DFT results

| Compound | Symmetry | Case | Theory | Calculated width of the largest electronic gap close to E$_{F}$ [eV] | Calculated E$_{LUMO}$ − E$_{HOMO}$ [eV] |
|---|---|---|---|---|---|
| ScGa$_{3}$Al$_{3}$N$_{7}$ (scandium gallium aluminum nitride) | R3m | - | WC | 1.292 | 1.292 |
| ThSe$_{2}$Cl$_{2}$ | C2/m | bromine-on-chlorine substitution ($\mathrm{Br_{Cl}}$), 1 in every 12 substituted | HISS | 2.398 | 2.398 |
| Hf$_{2}$SnS$_{6}$ (hafnium tin sulfide) | - | 2D sheet | DFT-PBEsol | 0.721 | 0.721 |
| ordered Sn$_{0.1875}$Ge$_{0.1875}$Si$_{0.625}$ | Cm | arsenic-on-germanium substitution ($\mathrm{As_{Ge}}$) (site 1 of 3), 1 in every 6 substituted | DFT-r2SCAN | 0.279 | 0.000 |